Computed values

DFT (r2SCAN) predicts that stannite-type CuZn2InSe4 (pressure: 2 GPa) has a volume of 22.9 Å³/atom. SevenNet-0+D3(BJ) (machine-learned potential) gives orthorhombic Al2AsSb (No. 25) a volume of 25.6 Å³/atom. DFT-PBEsol gives orthorhombic Mg5CdO6 (No. 65) a volume of 10.2 Å³/atom. DFT (r2SCAN) predicts that thiospinel CoNi2S4 (under biaxial strain of +1.2% in the (001) plane) has a volume of 14.7 Å³/atom. DFT-PBEsol gives rhombohedral GeSi7 (No. 146) a volume of 18.3 Å³/atom. PET-OMat-S (machine-learned potential) gives orthorhombic AuNi3 (No. 47) a volume of 12.6 Å³/atom. CHGNet 0.3.0+D3(BJ) (machine-learned potential) predicts that ε-InSe (under biaxial strain of -1% in the (0001) plane) has a volume of 28.8 Å³/atom. DFT (LDA) predicts that cubic PtZn2 (No. 225) has a volume of 16.2 Å³/atom.